Calculated properties

Within PBEsol on HSE06 geometries, Sc on Hf's site next to interstitial Cu in monoclinic HfO2 (P21/c) (charge +1, spin 1/2, about C1 symmetry, nucleus: Sc with 7 O at 2.05 to 2.33 Å and 1 Cu at 2.51 Å, part of the defect, 2.51 Å from the atom with the most spin) (remark: transition-metal guests' couplings missed their lab check) is found to have an isotropic ⁴⁵Sc hyperfine coupling constant A_iso of -4.36 MHz and a b(⁴⁵Sc) (where A∥ = a + 2b) of 0.32 MHz.